DFT results

According to MACE-MPA-0 (machine-learned potential), a neutral tellurium self-interstitial in Ge7S2SeTe4 (space group Cm) (42 atoms per supercell, pure elements as reference) has an energy of formation of 1.04 eV.

According to PBEsol, a neutral platinum monovacancy (site 5 of 5) in intermetallic VPt14Ni (space group P4/mmm) (32 atoms per supercell, pure elements as reference) has an energy of formation of 1.35 eV.

According to r2SCAN, a neutral germanium-on-niobium antisite defect in ScGeNbO6 (space group P42nm) (36 atoms per supercell, pure elements as reference) has an energy of formation of 6.22 eV.

According to LDA, a neutral tin monovacancy in intermetallic Rb4Zn2PbSn (space group Amm2) (32 atoms per supercell, pure elements as reference) (remark: doubtful: it includes the strain energy of another functional's geometry) has an energy of formation of 1.78 eV.

According to SOGGA, a neutral gallium monovacancy in Y2GaSnGe (yttrium gallium tin germanide) (space group P21/m) (30 atoms per supercell, pure elements as reference) (remark: doubtful: it includes the strain energy of another functional's geometry) has an energy of formation of 1.30 eV.

According to r2SCAN, a neutral Zr vacancy in ZrZn3 (space group P63/mmc) (24-atom cell, Zn-rich) has an energy of formation of 0.97 eV.

According to PBEsol, a neutral phosphorus monovacancy in CaPt7Sb2P2 (space group I4/mmm) (24 atoms per supercell, pure elements as reference) has an energy of formation of 3.31 eV.

According to r2SCAN, a neutral indium-on-gold antisite defect (3-fold site) in intermetallic Ca3Au4Zn2In2 (space group P-3m1) (33 atoms per supercell, pure elements as reference) has an energy of formation of 0.61 eV.

At the PBEsol level, a neutral Li vacancy in RbLi2F3 (space group I4/mmm) (30-atom cell, from the pure elements) shows an energy of formation of 6.25 eV.

At the MACE-MPA-0 (machine-learned potential) level, a neutral molybdenum monovacancy (site 2 of 2) in Mo2VSe6 (molybdenum vanadium selenide) (space group Cm) (27 atoms per supercell, pure elements as reference) (remark: doubtful: it includes the strain energy of another functional's geometry) shows an energy of formation of 3.62 eV.

At the rev-vdW-DF2 level, a neutral platinum-on-tin antisite defect (site 2 of 3) in intermetallic Ca2RhPt3Sn4 (space group P-4m2) (30 atoms per supercell, pure elements as reference) (remark: doubtful: it includes the strain energy of another functional's geometry) shows an energy of formation of 0.12 eV.

According to PBEsol, a neutral Ba vacancy in Ba3SrAu4 (space group Im-3m) (32-atom cell, from the pure elements) has an energy of formation of 1.81 eV.

At the HSE06 level, a neutral H interstitial in ScZn2Ge (space group P4/mmm) (32-atom cell, from the pure elements) (remark: doubtful: it includes the strain energy of another functional's geometry) shows an energy of formation of 0.40 eV.

According to PBEsol, a neutral lanthanum self-interstitial in La2AsSe (space group R-3m) (28 atoms per supercell, pure elements as reference) has an energy of formation of 4.13 eV.

At the PET-OMat-S (machine-learned potential) level, a neutral iron monovacancy in NaFeAlH6 (sodium iron aluminum hydride) (space group P312) (72 atoms per supercell, pure elements as reference) shows an energy of formation of 1.80 eV.

According to PBEsol, a neutral lanthanum monovacancy in BaLaAl2O6 (barium lanthanum aluminum oxide) (space group Fm-3m) (40 atoms per supercell, pure elements as reference) has an energy of formation of 12.32 eV.

At the PBEsol level, a neutral sulfur monovacancy in SnSTe (space group I41md) (24 atoms per supercell, pure elements as reference) (remark: doubtful: the cells may differ in a second way, such as a distortion that only some of them made, so their differences needn't come from the stated change) shows an energy of formation of 0.81 eV.

At the vdW-DF2 level, a neutral bromine monovacancy in HgBr2 (mercury bromide) (space group P-3m1) (27-site supercell, μ_Br at the Br-rich limit) (remark: doubtful: it includes the strain energy of another functional's geometry) shows an energy of formation of 1.92 eV.

At the HSE06 level, a neutral Te vacancy (site 1 of 4) in Cd4ZnSeTe4 (space group Cm) (30-atom cell, from the pure elements) (remark: doubtful: it includes the strain energy of another functional's geometry) shows an energy of formation of 2.64 eV.

At the MS-PBEl level, a neutral zirconium monovacancy in intermetallic Zr2PtPd5 (space group Pbam) (32 atoms per supercell, pure elements as reference) (remark: doubtful: it includes the strain energy of another functional's geometry) shows an energy of formation of 4.00 eV.

According to r2SCAN+SOC, a neutral Au-on-Pt antisite (next to 1 Au and 11 Pt) in Pt8Au (space group I4/mmm) (27-atom cell, Pt-rich) (remark: doubtful: it includes the strain energy of another functional's geometry) has an energy of formation of -0.08 eV.

At the mBEEF level, a neutral gallium monovacancy (site 1 of 6) in InGa6P2As5 (space group Cm) (28 atoms per supercell, pure elements as reference) (remark: doubtful: it includes the strain energy of another functional's geometry) shows an energy of formation of 4.04 eV.

At the AM05 level, the neutral hydrogen interstitial in intermetallic NbW6Mo5 (space group Immm) (24 atoms per supercell, pure elements as reference) (remark: doubtful: it includes the strain energy of another functional's geometry) shows an energy of formation of 0.32 eV.

According to r2SCAN, a neutral Ne interstitial in K2SiAs2 (space group Ibam) (30-atom cell, from the pure elements) has an energy of formation of 0.46 eV.

According to PET-OMAD-S (machine-learned potential), a neutral Se-on-Te antisite in Sc2TeSe (space group P-6m2) (48-atom cell, from the pure elements) has an energy of formation of -0.80 eV.

According to PET-MAD-S 1.6 (machine-learned potential), a neutral selenium monovacancy (next to 1 Ag, 2 Bi and 3 Sr) in SrAgBiSe3 (strontium silver bismuth selenide) (space group P21/m) (24 atoms per supercell, pure elements as reference) has an energy of formation of 2.28 eV.

At the r2SCAN level, the neutral lithium interstitial in CaSnN2 (calcium tin nitride) (space group R-3m) (28 atoms per supercell, pure elements as reference) shows an energy of formation of 3.50 eV.

At the PBEsol level, a neutral titanium-on-manganese antisite defect in intermetallic TiMn4Sn (space group F-43m) (24 atoms per supercell, pure elements as reference) shows an energy of formation of -0.06 eV.

At the PBEsol level, a neutral mercury monovacancy in CdHgSTe (space group I212121) (32 atoms per supercell, pure elements as reference) shows an energy of formation of 1.76 eV.

According to BEEF-vdW, a neutral Co vacancy (6-fold site) in Zr4Co7Ge3Si3 (space group R3m) (34-atom cell, from the pure elements) (remark: doubtful: it includes the strain energy of another functional's geometry) has an energy of formation of 2.69 eV.

According to MS0, a neutral Pd vacancy in YPd4P2 (space group P42/mnm) (28-atom cell, from the pure elements) (remark: doubtful: it includes the strain energy of another functional's geometry) has an energy of formation of 1.15 eV.

At the r2SCAN-L level, a neutral Nb-on-Pd antisite in NbFe4Pd (space group F-43m) (24-atom cell, from the pure elements) (remark: doubtful: it includes the strain energy of another functional's geometry) shows an energy of formation of -0.15 eV.